First-principles data

amorphous In-Zn-O with In:Zn = 1:5, Zn atom (bonded to 4 O at 1.93 to 2.00 Å) (the lower in coupling of 2 such), defect-free, melt-quenched sample 2
functional: r2SCAN with semicore states
remark: such values missed their lab check; a learned potential made the glass
quadrupole coupling C_Q of ⁶⁷Zn: -8.9 MHz

HF adsorbate on a distorted, bare cubic TaN(100) slab, coverage 0.65 per nm², reacted: split into F (on Ta) and H (on Ta), 1 F-H bond opened
functional: RPBE
remark: the same calculation in r2SCAN+rVV10 missed its lab check; the thin slab distorts; the surface is metastable, as it has a lower form
reactive adsorption energy from the gas (negative if exothermic): -2.22 eV